{"formula": "Al5AuPtLa", "sg": "Imm2, #44", "xc": "DFT (r2SCAN)", "mean atomic volume [Å³/atom]": 18.9}